crystal; symmetry; method; magnetic moment [μB/atom]
hexagonal S4SbV; P-6m2; DFT-HSE06; 0.23